{"compound": "SOCl2·H2O", "space_group": "P2_1", "system": "element: Cl", "method": "r2SCAN+D4", "principal component of the electric field gradient at the chlorine nucleus [10²¹ V/m²]": 31.06, "asymmetry parameter of the electric field gradient at the chlorine site": 0.01, "³⁵Cl nuclear quadrupole coupling constant [MHz]": 61.36, "ν_NQR(³⁵Cl) [MHz]": 30.68}
{"compound": "C5H3N2Cl5", "space_group": "P1", "system": "element: Cl", "method": "r2SCAN+D4", "principal component of the electric field gradient at the chlorine nucleus [10²¹ V/m²]": 60.14, "asymmetry parameter of the electric field gradient at the chlorine site": 0.01, "³⁵Cl nuclear quadrupole coupling constant [MHz]": 118.81, "ν_NQR(³⁵Cl) [MHz]": 59.40}